Simulation summary

Crystal & Space group & Case & Functional & Remark & Result \\
\hline
Mo$_{3}$Al & Pm-3n & Al vacancy defect (Vac$_{Al}$) & PBEsol + dilute-defect thermodynamics with r2SCAN vibrations & the same calculation in r2SCAN missed its lab check on diffusion in compounds & log10 of the equilibrium concentration per lattice site at 400 °C (stoichiometric crystal) -23.2; log10 of the equilibrium concentration per lattice site at 400 °C (0.2 at.% excess Al) -28.1; log10 of the equilibrium concentration per lattice site at 400 °C (0.2 at.% excess Mo) -18.3 \\
Al3Hf & I4/mmm & interstitial Hf, in an open site, not as a dumbbell, lowest such form found, D022 structure & PBEsol + dilute-defect thermodynamics with r2SCAN vibrations & not checked against measurements & log10 of the equilibrium concentration per lattice site at 400 °C (stoichiometric crystal) -28.5; log10 of the equilibrium concentration per lattice site at 400 °C (0.2 at.% excess Al) -36.1; log10 of the equilibrium concentration per lattice site at 400 °C (0.2 at.% excess Hf) -23.9 \\
zirconium disilicide (ZrSi$_{2}$) & Cmcm & Zr-on-Si antisite defect (Zr$_{Si}$), 4-fold Wyckoff position with m2m site symmetry, lowest form of this kind found & r2SCAN + dilute-defect thermodynamics with r2SCAN vibrations & not checked against measurements & log10 of the equilibrium concentration per lattice site at 400 °C (stoichiometric crystal) -28.2; log10 of the equilibrium concentration per lattice site at 400 °C (0.2 at.% excess Si) -36.8; log10 of the equilibrium concentration per lattice site at 400 °C (0.2 at.% excess Zr) -11.0 \\
dizirconium silicide (Zr$_{2}$Si) & I4/mcm & Si vacancy defect (Vac$_{Si}$) & PBEsol + dilute-defect thermodynamics with r2SCAN vibrations & the same calculation in r2SCAN missed its lab check on diffusion in compounds & log10 of the equilibrium concentration per lattice site at 400 °C (stoichiometric crystal) -17.4; log10 of the equilibrium concentration per lattice site at 400 °C (0.2 at.% excess Si) -27.4; log10 of the equilibrium concentration per lattice site at 400 °C (0.2 at.% excess Zr) -5.7 \\
nickel disilicide (NiSi$_{2}$) & Fm-3m & Si-on-Ni antisite defect (Si$_{Ni}$) & PBEsol + dilute-defect thermodynamics with r2SCAN vibrations & not checked against measurements; which defect holds an off-stoichiometry is unsure & log10 of the equilibrium concentration per lattice site at 400 °C (stoichiometric crystal) -8.2; log10 of the equilibrium concentration per lattice site at 400 °C (0.2 at.% excess Ni) -11.3; log10 of the equilibrium concentration per lattice site at 400 °C (0.2 at.% excess Si) -3.7 \\
dihafnium silicide (Hf$_{2}$Si) & I4/mcm & Si-on-Hf antisite defect (Si$_{Hf}$) & PBEsol + dilute-defect thermodynamics with r2SCAN vibrations & not checked against measurements & log10 of the equilibrium concentration per lattice site at 400 °C (stoichiometric crystal) -18.6; log10 of the equilibrium concentration per lattice site at 400 °C (0.2 at.% excess Hf) -39.2; log10 of the equilibrium concentration per lattice site at 400 °C (0.2 at.% excess Si) -2.7 \\
AuAl & P2$_{1}$/m & Al vacancy defect (Vac$_{Al}$), mult. 2, site sym. m, lowest such form obtained, beta = 92° & RPBE + dilute-defect thermodynamics with r2SCAN vibrations & the same calculation in r2SCAN missed its lab check on diffusion in compounds & log10 of the equilibrium concentration per lattice site at 400 °C (stoichiometric crystal) -4.8; log10 of the equilibrium concentration per lattice site at 400 °C (0.2 at.% excess Al) -6.0; log10 of the equilibrium concentration per lattice site at 400 °C (0.2 at.% excess Au) -2.7 \\
Al6Re & Cmcm & Al vacancy, site of multiplicity 8 and symmetry m.. & PBEsol + dilute-defect thermodynamics with r2SCAN vibrations & the same calculation in r2SCAN missed its lab check on diffusion in compounds & log10 of the equilibrium concentration per lattice site at 400 °C (stoichiometric crystal) -9.6; log10 of the equilibrium concentration per lattice site at 400 °C (0.2 at.% excess Al) -10.7; log10 of the equilibrium concentration per lattice site at 400 °C (0.2 at.% excess Re) -8.3 \\
Al$_{2}$Sc & Fd-3m & Sc interstitial (Sc$_{i}$), Sc-Sc dumbbell on the Sc site, approximately along ⟨1-10⟩ & r2SCAN + dilute-defect thermodynamics with r2SCAN vibrations & not checked against measurements & log10 of the equilibrium concentration per lattice site at 400 °C (stoichiometric crystal) -37.1; log10 of the equilibrium concentration per lattice site at 400 °C (0.2 at.% excess Al) -42.5; log10 of the equilibrium concentration per lattice site at 400 °C (0.2 at.% excess Sc) -31.6 \\
Al3Zr & I4/mmm & Al vacancy, site of multiplicity 4 and symmetry -4m2, D023 structure & PBEsol + dilute-defect thermodynamics with r2SCAN vibrations & the same calculation in r2SCAN missed its lab check on diffusion in compounds & log10 of the equilibrium concentration per lattice site at 400 °C (stoichiometric crystal) -15.9; log10 of the equilibrium concentration per lattice site at 400 °C (0.2 at.% excess Al) -18.5; log10 of the equilibrium concentration per lattice site at 400 °C (0.2 at.% excess Zr) -13.7 \\
Al3Li & Pm-3m & Al on Li's site & r2SCAN + dilute-defect thermodynamics with r2SCAN vibrations & not checked against measurements & log10 of the equilibrium concentration per lattice site at 400 °C (stoichiometric crystal) -2.3; log10 of the equilibrium concentration per lattice site at 400 °C (0.2 at.% excess Al) -2.2; log10 of the equilibrium concentration per lattice site at 400 °C (0.2 at.% excess Li) -2.4 \\
cobalt disilicide (CoSi$_{2}$) & Fm-3m & Si vacancy defect (Vac$_{Si}$) & PBEsol + dilute-defect thermodynamics with r2SCAN vibrations & the same calculation in r2SCAN missed its lab check on diffusion in compounds; the vibrations may not be converged with the k-points & log10 of the equilibrium concentration per lattice site at 400 °C (stoichiometric crystal) -18.5; log10 of the equilibrium concentration per lattice site at 400 °C (0.2 at.% excess Co) -16.7; log10 of the equilibrium concentration per lattice site at 400 °C (0.2 at.% excess Si) -19.7 \\